With RPBE//rev-vdW-DF2, we obtain for SiF₂N(CH₃)₂/CoSi(100) with mixed Co/Si termination (remark: the same calculation in rev-vdW-DF2 missed its lab check) a formation energy with respect to gaseous CH₄, NH₃, SiH₄, HF and H₂ of -1.15 eV.
With optB88-vdW//rev-vdW-DF2, we obtain for Mo((CH3)3CN)2(N(CH3)2) adsorbed on Si-terminated Mo3Si(110) (remark: the same calculation in rev-vdW-DF2 missed its lab check) a formation energy ΔEf with respect to solid molybdenum and gaseous CH₄, NH₃ and H₂ of 5.31 eV.
Calculations on the Si-terminated C49-TiSi₂(021) slab (cell edges a < c < b) with adsorbed SiBrI with RPBE//rev-vdW-DF2 (remark: the same calculation in rev-vdW-DF2 missed its lab check) yield a formation energy ΔEf with respect to gaseous HBr, SiH₄, HI and H₂ of -1.33 eV.
With optB88-vdW//rev-vdW-DF2, we obtain for CCN adsorbed on the (100) facet of RuAl with Al as the terminating layer (remark: the same calculation in rev-vdW-DF2 missed its lab check) a formation energy E_f with respect to gaseous CH₄, NH₃ and H₂ of 3.57 eV.
Calculations on N occupying the oxygen site in amorphous 1:4:1 In-Ga-Zn oxide (O site originally coordinated by three Ga at 1.81, 1.93 and 1.94 Å, Fermi level at the CBM, relative to ½N₂ and ½O₂) with r2SCAN (remark: a learned potential made the glass; not checked against measurements, and a related check on crystals missed; one site in one model) yield an E^f (q = +1) of 5.61 eV.
Calculations on CH3N adsorbed on Si-terminated Mo5Si3(110) with rev-vdW-DF2 (remark: this method missed its lab check) yield a formation energy E_f with respect to gaseous CH₄, NH₃ and H₂ of -0.22 eV.
With optB88-vdW//rev-vdW-DF2, we obtain for the C2/Rh(111) adsorption system (remark: the same calculation in rev-vdW-DF2 missed its lab check) an E_f (vs. CH₄(g), H₂(g)) of 3.63 eV.
With RPBE//rev-vdW-DF2, we obtain for Al(C₂H₅)/RhAl(110) with mixed Al/Rh termination (remark: the same calculation in rev-vdW-DF2 missed its lab check) a formation energy relative to Al(s), CH₄(g) and H₂(g) of 0.30 eV.